Calculated properties

optB88-vdW predicts that Hf replacing Ta (HfTa) in Ta2WMo2Si3 in C2/c, #15 (site fraction 1/8) has a density of states within about 0.4 eV of the Fermi level of 0.512 states/eV per atom.

revTPSS gives neutral Zr on the Hf site (ZrHf) in Hf2ZrTiSi8 in C222, #21 (24 atoms per supercell) a density of states within about 0.4 eV of the Fermi level of 0.346 states/eV per atom.

AM05 predicts that W3P in I-42m has a density of states within about 0.4 eV of the Fermi level of 0.586 states/eV per atom.

r2SCAN gives Mn replacing Cu (MnCu) in CoAg2Cu in Pmm2, #25 (Mn doping level: 12.5%) (remark: doubtful: the cells may be in different spin or electronic states, so their differences needn't come from the stated change) a density of states within about 0.4 eV of the Fermi level of 0.405 states/eV per atom, a spin polarisation near the Fermi level of -30.49 % and a net spin moment of the cell of 19.51 μB.

r2SCAN gives Ag replacing Pd (AgPd) in MgScPd4Ga2 in P4/mmm, #123 (site fraction 1/16) a density of states within about 0.4 eV of the Fermi level of 0.426 states/eV per atom.

PBEsol gives a neutral B vacancy (site 1 of 2) in MnCoB2 in Pmc21 (32-atom cell) a density of states within about 0.4 eV of the Fermi level of 0.749 states/eV per atom, a spin polarisation near the Fermi level of -30.00 %, a net spin moment of the cell of 17.82 μB and a largest spin moment on one atom of 2.121 μB.

r2SCAN+D3(BJ) gives a neutral Se vacancy (site 2 of 5) in Hf4TaSe10 in P-3m1 (45-atom cell) a density of states within about 0.4 eV of the Fermi level of 0.326 states/eV per atom.

PBEsol gives Rb replacing Ba (RbBa) (site 1 of 2) in Ba2PtCu in R3m, #160 (site fraction 1/14) a density of states within about 0.4 eV of the Fermi level of 0.707 states/eV per atom.

r2SCAN+SOC predicts that Ti substituting for Ta in Ta2Nb3Ru5 in P2/m (1 in 6) has a density of states within about 0.4 eV of the Fermi level of 0.582 states/eV per atom.

r2SCAN+rVV10 predicts that a neutral missing Ge atom (VGe) in Ta2Mn3Ge in P63/mmc, #194 (36 atoms per supercell) has a density of states within about 0.4 eV of the Fermi level of 0.843 states/eV per atom, a spin polarisation near the Fermi level of 3.21 %, a net spin moment of the cell of 27.15 μB and a largest spin moment on one atom of 2.321 μB.

PBEsol predicts that a neutral missing Mo atom (VMo) in Mo3Ni in Pm-3n, #223 (32 atoms per supercell) has a density of states within about 0.4 eV of the Fermi level of 1.070 states/eV per atom.

HSE06 predicts that Y4In2O in I4/mmm, #139 has a density of states within about 0.4 eV of the Fermi level of 0.337 states/eV per atom.